First-principles data

1. In3 Mg2 S8 Ti1 in #166, neutral magnesium vacancy (VMg), 28-atom cell, from the pure elements: r2SCAN formation energy 3.21 eV
2. ordered In0.5Ga0.5P0.875As0.125 in #1, neutral gallium vacancy (VGa) (site 1 of 4), 32-atom cell, from the pure elements: PET-OMat-S (machine-learned potential) formation energy 3.58 eV